r2SCAN run on K3Cu3As2 (space group R-3m), +1.5% biaxial strain in the (0001) plane finished: conduction-band effective mass = 0.43 mₑ
PBE run on monoclinic ZrSi₅N₈ (space group Pm) finished: conduction-band effective mass = 1.10 mₑ
PBE+D3(BJ) run on orthorhombic BAl₂N₃ (space group Immm) finished: conduction-band effective mass = 0.73 mₑ
PBEsol run on rhombohedral ordered In₀.₅Sc₀.₅N (space group R3m) finished: conduction-band effective mass = 0.20 mₑ
PW91 run on orthorhombic TiSiO₄ (space group Cmmm) finished: conduction-band effective mass = 0.85 mₑ
PBE run on InSc2AlN4 (space group I-4m2) finished: conduction-band effective mass = 0.48 mₑ
PBE run on rhombohedral ordered In₁.₅Ga₀.₅O₃ (space group R3), [112̄0], [0001] shear strain component = +1.5% (remark: doubtful: the differences between the cells may be largely numerical noise or rounding) finished: conduction-band effective mass = 0.15 mₑ
PBEsol run on orthorhombic ordered AlP₀.₇₅As₀.₂₅ (space group Amm2) finished: conduction-band effective mass = 0.30 mₑ
LDA run on cubic titanium oxide (TiO₂) (space group Fm3̄m), constrained to the ZrO₂ lattice finished: conduction-band effective mass = 0.81 mₑ; vs observed: unstrained TiO2 (anatase, I41/amd): electron mass 1 m_e (single crystal)
LDA run on hexagonal ordered Cd₀.₅Zn₀.₅S (space group P6₃mc), +1% equibiaxial strain in (101̄0) finished: conduction-band effective mass = 0.14 mₑ
r2SCAN run on Hf2ZrO6 (space group P-3m1), on the lattice of Hf2TiO6 finished: conduction-band effective mass = 0.92 mₑ
BLYP run on monoclinic Lu₂GeSiO₇ (space group Pm) finished: conduction-band effective mass = 0.49 mₑ
PBE run on trigonal BaSr₂Ti₂SnO₉ (space group P3m1), +2% equibiaxial strain in (112̄0) (remark: doubtful) finished: conduction-band effective mass = 1.39 mₑ
optB88-vdW run on WMoS4 (space group P-6m2), +2% uniaxial strain along [11-20] finished: conduction-band effective mass = 0.71 mₑ
PBEsol run on Mo2SSe2Te (space group P3m1), -1.5% biaxial strain in the (0001) plane finished: conduction-band effective mass = 0.52 mₑ
LDA run on Cd4SbB3O10 (space group Cm), -1% biaxial strain in the (010) plane finished: conduction-band effective mass = 0.88 mₑ